First-principles data

crystal  system  theory  remark  common logarithm of the fraction of sites occupied by the intact molecule at equilibrium at 250 °C, disregarding reactions
amorphous HfO2 with 6.7 OH per nm²  diethyl sulfide adsorbed, 1.19 nm² cell, gas at 10 Pa  transition-state theory on optB88-vdW//r2SCAN+rVV10  not checked against measurements; one patch of a glass that a learned potential made  -1.4